First-principles data

YbCaBr₄ [C2/m]
functional: HSE06
calculated direct gap Eg^dir: 3.30 eV
calculated band gap with SOC: 2.67 eV
calculated direct gap Eg,dir with spin-orbit coupling included: 2.67 eV

Mg4NiO4(OH)2 [P-3m1]
functional: HSE06
calculated direct gap Eg^dir: 5.13 eV

Cd₂BiNaF₈ [I4/mmm]
functional: HSE06
calculated direct gap Eg^dir: 6.10 eV
calculated band gap with SOC: 5.22 eV
calculated direct gap Eg,dir with spin-orbit coupling included: 5.70 eV

NdP3O9 [C2221]
functional: HSE06
remark: 4f levels left out
calculated direct gap Eg^dir: 7.50 eV

C7H6BrCl [Pna21]
functional: r2SCAN+rVV10
calculated direct gap Eg^dir: 3.79 eV

NdPO₄ [P6₂22]
functional: HSE06
remark: 4f levels left out
calculated direct gap Eg^dir: 7.02 eV

C₁₆H₂₂Cl₂N₂O₆PdS₂ [P1̄]
functional: HSE06
calculated direct gap Eg^dir: 3.90 eV
calculated band gap with SOC: 3.72 eV

AgCdGaTe3 [Cm]
functional: HSE06
calculated direct gap Eg^dir: 0.75 eV
calculated band gap with SOC: 0.60 eV
calculated direct gap Eg,dir with spin-orbit coupling included: 0.60 eV